Sr2InMoO6 (P21/c) was studied in r2SCAN+U, where its rms displacement along one axis at 0 K (Sr) equals 0.041 Å, its rms displacement along one axis at 0 K (In) equals 0.031 Å, its rms displacement along one axis at 0 K (Mo) equals 0.030 Å and its rms displacement along one axis at 0 K (O) equals 0.060 Å.